Computed values

compound, space group, system, functional, remark, result
SrPb2Te3, "P-3m1, No. 164", -, PBE0-1/3, -, calculated band gap 2.55 eV
PbCd2SeS2, "Cm, No. 8", -, LDA, doubtful: it includes the strain energy of another functional's geometry, energy of mixing from PbCd2S3 and PbCd2Se3 in the Imm2 structure -2.035 meV/atom
Zn4S2SeTe, "P4mm, No. 99", -, HSE06, -, calculated band gap 0.00 eV
BiSbO4, "I41/a, No. 88", in the BiVO4 lattice, HSE06, -, calculated smallest direct gap 3.833 eV
BaSrAl4S4Se4, "C222, No. 21", at 4 GPa, HSE06, -, calculated smallest direct gap 4.360 eV
Ti2CN, "Pnnm, No. 58", -, LDA (VWN), -, density of states within about 0.2 eV of the Fermi level 0.447 states/eV per atom
ZrTi2C, "Cmmm, No. 65", -, LDA, -, volume 15.0 Å³/atom
Mo3Ru2Cu3, "P-4m2, No. 115", -, r²SCAN+SOC, -, volume 13.7 Å³/atom
BaAu2GaGe, "I-4m2, No. 119", (110)-plane biaxial strain: -1.5%, PBEsol, -, volume 22.3 Å³/atom
V2NbSb, "Ama2, No. 40", -, r2SCAN, -, formation energy -0.26 eV/atom
Y2PtN2, "I4/mmm, No. 139", -, PBEsol, -, elastic Debye temperature 434.6 K
AuAl4Si, P4/mmm, -, PET-OMat-S (machine-learned potential), -, elastic constant C44 43.07 GPa; Poisson's ratio (Hill average) 0.333; longitudinal speed of sound in a polycrystal 5.172 km/s; transverse speed of sound in a polycrystal 2.587 km/s; elastic Debye temperature 328.5 K
Ca3CoC4, "C2/m, No. 12", (100)-plane biaxial strain: +1%, PBEsol, -, "density of states within about 0.2 eV of the Fermi level 0.302 states/eV per atom; energy relative to the unstrained cell 0.813 meV/atom; mean in-plane stress, positive in tension 0.847 GPa"
VCdBr4, C2/m, -, PBEsol+SOC, -, magnetic moment 0.50 μB/atom
ZrRu2In, Fm-3m, -, HSE06, -, density of states within about 0.2 eV of the Fermi level 0.672 states/eV per atom; mean Fermi velocity 4.219 10⁵ m/s
BeZn3S4, "Amm2, No. 38", -, SevenNet-0 (machine-learned potential), -, lowest optical phonon at the zone centre (negative if imaginary) 77.92 cm⁻¹